First-principles data

Mg₃CdTe₄ (P4̄3m), W(Mg) center, alloy with an ordered atomic arrangement by DFT-HSE06 → distance from the W atom to its nearest neighbour, Te (charge +2) 2.64 Å, displacement of the W atom from the lattice site (charge +2) 0.01 Å, distance from the W atom to its nearest neighbour, Te (charge +1) 2.68 Å, displacement of the W atom from the lattice site (charge +1) 0.08 Å, distance from the W atom to its nearest neighbour, Te (charge 0) 2.75 Å, displacement of the W atom from the lattice site (charge 0) 0.01 Å
BiSbTe₃ (P2/m), W(Sb) center, alloy with an ordered atomic arrangement by DFT-HSE06 → distance from the W atom to its nearest neighbour, Te (charge +1) 2.76 Å, displacement of the W atom from the lattice site (charge +1) 0.15 Å, distance from the W atom to its nearest neighbour, Te (charge 0) 2.82 Å, displacement of the W atom from the lattice site (charge 0) 0.20 Å